Simulation summary

r²SCAN+rVV10 gives ZrMgO3 in R3c, #161 a shear modulus of 89 GPa and an elastic modulus of 227 GPa.
r2SCAN gives LiGe3SbTe5 in R3m, #160 a shear modulus of 14 GPa and an elastic modulus of 38 GPa.
r²SCAN+U predicts that V7Li4O12 in P21, #4 has a shear modulus of 95 GPa and an elastic modulus of 236 GPa.
r2SCAN gives Sr4Zn3Ge in Pmm2 a shear modulus of 16 GPa and an elastic modulus of 41 GPa.
r2SCAN predicts that Nb4BaK3O12 in Im-3m, #229 has a shear modulus of 121 GPa and an elastic modulus of 300 GPa.
r2SCAN predicts that Tc5Si3 in I4/mcm, #140 has a shear modulus of 113 GPa and an elastic modulus of 298 GPa.
r2SCAN gives InTm3C in Pm-3m, #221 a shear modulus of 79 GPa and an elastic modulus of 184 GPa.
r2SCAN predicts that CdBeGe2As4 in I-4, #82 has a shear modulus of 42 GPa and an elastic modulus of 104 GPa.
r²SCAN+rVV10 predicts that Y6Se2S3 in C2/m, #12 has a shear modulus of 43 GPa and an elastic modulus of 109 GPa.
r2SCAN predicts that TiBaTeO6 in P312, #149 has a shear modulus of 41 GPa and an elastic modulus of 108 GPa.
r2SCAN gives RuCoSrO5 in P21/c, #14 a shear modulus of 59 GPa and an elastic modulus of 152 GPa.
r²SCAN+rVV10 predicts that In4BiSe3 in I4/mmm, #139 has a shear modulus of 24 GPa and an elastic modulus of 64 GPa.